DFT results

According to DFT (r2SCAN), Pt7Sr2O18 in P-1, no. 2 has a stiffness matrix element C44 of 84.3 GPa, a stiffness matrix element C55 of 68.9 GPa, a stiffness matrix element C66 of 77.4 GPa, a stiffness matrix element C14 of 11.0 GPa, a stiffness matrix element C15 of -26.9 GPa and a stiffness matrix element C16 of -5.7 GPa.
According to r2SCAN+rVV10, Ni2P2Se3S3 in P1, no. 1 has a stiffness matrix element C24 of 0.6 GPa, a stiffness matrix element C25 of 2.0 GPa, a stiffness matrix element C26 of -0.5 GPa, a stiffness matrix element C34 of -0.2 GPa, a stiffness matrix element C35 of -0.2 GPa and a stiffness matrix element C36 of -0.6 GPa.
According to DFT (r2SCAN), BiAu3Ca2 in Pmm2, no. 25 has a stiffness matrix element C11 of 66.2 GPa, a stiffness matrix element C12 of 30.8 GPa, a stiffness matrix element C13 of 28.7 GPa, a stiffness matrix element C22 of 121 GPa, a stiffness matrix element C23 of 78.0 GPa and a stiffness matrix element C33 of 110 GPa.
According to r2SCAN+rVV10, WCu2Se4 in P-42m, no. 111 has a stiffness matrix element C11 of 95.0 GPa, a stiffness matrix element C12 of 14.5 GPa, a stiffness matrix element C13 of 9.2 GPa, a stiffness matrix element C33 of 29.0 GPa, a stiffness matrix element C44 of 9.2 GPa and a stiffness matrix element C66 of 19.8 GPa.
At the DFT (r2SCAN) level, Mg2BiYO6 in R3, no. 146 shows a stiffness matrix element C15 of -9.5 GPa.
According to DFT (r2SCAN), CaRu2Ga2C in P4/mmm has a stiffness matrix element C11 of 355 GPa, a stiffness matrix element C12 of 113 GPa, a stiffness matrix element C13 of 66.7 GPa, a stiffness matrix element C33 of 212 GPa, a stiffness matrix element C44 of 69.6 GPa and a stiffness matrix element C66 of 127 GPa.
According to r2SCAN+U, IrFeCa2O6 double perovskite has a stiffness matrix element C11 of 257 GPa, a stiffness matrix element C12 of 141 GPa, a stiffness matrix element C13 of 114 GPa, a stiffness matrix element C22 of 277 GPa, a stiffness matrix element C23 of 120 GPa and a stiffness matrix element C33 of 301 GPa.
According to DFT (r2SCAN), Ir5CoMo2 in Amm2, no. 38 has a stiffness matrix element C44 of 174 GPa, a stiffness matrix element C55 of 150 GPa and a stiffness matrix element C66 of 162 GPa.